Simulation summary

Co incorporated on the Mo sublattice in yttrium molybdenum oxide Y2Mo4O15 (space group P2_1/c) (at (0.12, 0.1, 0.16) on a 4e lattice site) was studied in r2SCAN with HSE06 band edges, where its (-/2-) double acceptor level above the valence band equals 3.14 eV, its (-/2-) double acceptor level below the conduction band equals 1.66 eV, its (2-/3-) triple acceptor level above the valence band equals 4.46 eV and its (2-/3-) triple acceptor level below the conduction band equals 0.34 eV.